DFT results

compound & case & theory & remark & net magnetic moment [μB per atom] \\
\hline
Mn$_{2}$S$_{2}$Se & two-dimensional structure & DFT (PBEsol) & doubtful & 1.60 \\